First-principles data

Hf2SnSe4Te2 [C2/m, no. 12] by LDA (remark: doubtful: it includes the strain energy of another functional's geometry) -> formation energy per atom -0.78 eV/atom